Simulation summary

monoclinic LaTa3O9 (C2/m), fluorine at the oxygen position (F_O), on the 4i (0.32, 0, 0.0) site
functional: r²SCAN with HSE06 band edges
trap level Et − Ev (+/0): 3.79 eV
donor ionization energy (+/0): 0.00 eV

LiSr2ReN4 (P21/m), (10-1) surface, ending in Li over Sr, from the bulk band edges
functional: DFT-HSE06
ionization potential: 3.50 eV

tetragonal Y4Si2O7S3 (I41/amd), chromium at the yttrium position (Cr_Y), 16g position, fractional coordinates 0.17, 0.42, 0.88, growth environment where the defect forms most readily
functional: r²SCAN with HSE06 band edges
E_form (EF at midgap): 2.23 eV

ZrSiO4 (I41/amd), Al on Si's site next to N on O's site
functional: DFT-HSE06
remark: Al_Si–N_O(+6) has rearranged away from the named sites; Al_Si–N_O(+6) may not be converged; N_O(+5) can rearrange into a lower defect; N_O(+5) may not be converged; the host may rearrange around N_O(+5)
binding energy for (Al_Si–N_O)[6+] from Al_Si[+] + N_O[5+] (positive = bound): 5.52 eV

triclinic Te2O3F2 (P-1), hydrogen interstitial (H_i)
functional: r²SCAN+rVV10 with HSE06 band edges
trap level Et − Ev (+/0): 3.35 eV
donor ionization energy (+/0): 1.31 eV

monoclinic MgZn3O4 (Cm), aluminum at the zinc position (Al_Zn), under growth conditions most conducive to the defect, on the 2a site at (0.75, 0, 0.41)
functional: r²SCAN with HSE06 band edges
charge-state +1 formation energy (EF at the VB maximum): -2.52 eV
charge-state 0 formation energy (EF at the VB maximum): 0.51 eV

zinc-blende SiGe, tin–fluorine complex (Sn_Ge–F_i), ordered alloy
functional: DFT-HSE06
remark: Sn_Ge–F_i(0) may not be converged; Sn_Ge(0) can rearrange into a lower defect; F_i can rearrange into a lower defect
binding energy for neutral pair from neutral constituents (positive = bound): 0.16 eV

orthorhombic Ag2Zr(SeO3)2F2 (Cmce), chlorine at the oxygen position (Cl_O), Wyckoff site 8f, x = 0, y = 0.24, z = 0.92, chemical potentials fixed by the decomposition phases
functional: r²SCAN with HSE06 band edges
charge-state +1 formation energy (EF at the VB maximum): -0.14 eV
charge-state 0 formation energy (EF at the VB maximum): 1.22 eV
charge-state -1 formation energy (EF at the VB maximum): 3.33 eV
charge-state -2 formation energy (EF at the VB maximum): 7.46 eV
charge-state -3 formation energy (EF at the VB maximum): 11.63 eV

triclinic MgMo3S4 (P-1), excess electron self-trapped as a small polaron
functional: DFT-r2SCAN
remark: no self-trapped carrier was found
polaron binding energy: 0.00 eV

MnSe (P63mc), (10-10) surface, ending in MnSe over MnSe
functional: DFT-r2SCAN
ESS − EV (filled surface states): 0.57 eV
direction-averaged surface stress (tensile positive): 0.3 N/m

pyroxene CaZnGe2O6, vacant calcium site (Va_Ca)
functional: DFT-HSE06
remark: further charges may be stable
trap level Et − Ev (2+/0): 0.60 eV
trap depth Ec − Et (2+/0): 3.90 eV
acceptor ionization energy (0/-): 0.81 eV
trap depth Ec − Et (0/-): 3.69 eV
trap level Et − Ev (-/2-): 1.12 eV
trap depth Ec − Et (-/2-): 3.38 eV

trigonal DyAl3Cl12 (10-12) (P3112), Cl termination above 2 Cl, from the bulk band edges
functional: r²SCAN+rVV10
remark: 4f levels left out
ionization potential: 8.40 eV

A-type dysprosium(III) oxide, vacant oxygen site (Va_O), under growth conditions most conducive to the defect, on the 1a site at (0, 0, 0)
functional: r²SCAN with HSE06 band edges
remark: further charges may be stable
charge-state +2 formation energy (EF at the VB maximum): -8.06 eV
charge-state +1 formation energy (EF at the VB maximum): -3.50 eV
charge-state 0 formation energy (EF at the VB maximum): 0.28 eV

L12 Ni3Ge (110), half a plane of Ni termination above NiGe
functional: DFT-r2SCAN
outward relaxation of surface Ni atoms relative to the slab center: -0.21 Å

V0.75Sn0.25O2 (Pmma), random alloy
functional: r²SCAN+U
remark: The cell didn't keep the structure that is given, since the atoms of one kind of site moved 0.18 Å together, so its values are those of a distorted form
average V–O bond length: 1.95 Å
average Sn–O bond length: 2.04 Å

orthorhombic NiSeO3 (nickel(II) selenite) (Pnma), (100) surface, 2 O termination above O, from the bulk band edges
functional: DFT-HSE06
ionization potential: 8.33 eV

monoclinic InGaZnO4 (indium gallium zinc oxide) (P2/m), hafnium–lithium complex (Hf_In–Li_Zn), ordered alloy
functional: DFT-HSE06
trap level Et − Ev (2+/+): 0.04 eV
trap depth Ec − Et (2+/+): 2.94 eV
trap level Et − Ev (+/0): 0.23 eV
donor ionization energy (+/0): 2.75 eV

Cu2HgGe0.6Sn0.4S4 (I-42m), chemically disordered alloy
functional: DFT-HSE06
computed energy band gap: 0.92 eV

rhombohedral CaIn2HfO6 (01-12) (R3), 2 O termination above CaHf and, on the other side, O termination above O and 2 In
functional: DFT-r2SCAN
mean surface energy γ: 1.26 J/m^2
ESS − EV (filled surface states): 0.45 eV
onset of empty surface states below the bulk CB edge: 0.29 eV
mean tensile surface stress averaged over in-plane directions: 0.5 N/m

orthorhombic AgCrTiS4 (I212121), neutral vacant titanium site (Va_Ti), under titanium-rich conditions
functional: DFT-r2SCAN
unrelaxed E_form: 7.57 eV
change in net magnetisation: 0.0 μB

orthorhombic HfSi (hafnium monosilicide) (Cmcm), (111) surface, Si termination above Hf
functional: DFT-r2SCAN
surface energy per unit area: 1.60 J/m^2

Zn3Mo2O9 (P21/m), (100) surface, ending in 2 O over O, Zn and Mo, from the bulk band edges
functional: DFT-HSE06
ionization potential: 8.12 eV

orthorhombic CrFeP (Pnma)
functional: DFT-r2SCAN
heat of formation: -0.51 eV per atom

4H-carborundum, fluorine at the carbon position next to vanadium at the silicon position
functional: DFT-HSE06
binding energy for Fermi energy at mid-gap (positive = bound): 1.13 eV
binding energy for Fermi energy at the conduction band edge (positive = bound): 1.73 eV
binding energy for neutral pair from neutral constituents (positive = bound): 2.42 eV

BaCaCuO3 (C2/m), (11-1) surface, ending in Ca over 2 O
functional: DFT-r2SCAN
outward relaxation of surface Ca atoms relative to the slab center: -0.37 Å

orthorhombic La2CuO4 (lanthanum copper oxide) (Cmce), (001) surface, half a plane of O termination above O
functional: DFT-r2SCAN
surface energy per unit area: 1.06 J/m^2

tetragonal BaFe2As2 (barium iron arsenide) (I4/mmm), (101) surface, As termination above Fe
functional: DFT-r2SCAN
local moment on the iron atoms nearest the surface: 2.83 μB

CuMg2InS4 (I-42m), neutral Cu vacancy, Cu-rich
functional: DFT-r2SCAN
defect formation energy: 1.12 eV

rock-salt yttrium monoantimonide (111) (Fm-3m), half a plane of Y termination above Sb
functional: r²SCAN+rVV10
direction-averaged surface stress (tensile positive): -0.7 N/m

GaAs (gallium monoarsenide), copper–silicon complex (Cu_Ga–Si_Ga)
functional: DFT-HSE06
total spin moment for q = 0: 1 μB
total spin moment for q = -1: 0 μB

tetragonal BeCN2 (I-4m2), iron at the beryllium position (Fe_Be)
functional: DFT-HSE06
trap level Et − Ev (+/0): 0.74 eV
donor ionization energy (+/0): 4.27 eV
acceptor ionization energy (0/-): 3.92 eV
trap depth Ec − Et (0/-): 1.08 eV
trap level Et − Ev (-/3-): 4.67 eV
trap depth Ec − Et (-/3-): 0.34 eV

monoclinic (VO)2(SeO3)3 (P21/c), neutral vacant selenium site (Va_Se), Wyckoff position 4e at (0.3, 0.14, 0.46), Se-rich limit
functional: DFT-r2SCAN
defect formation energy: 4.86 eV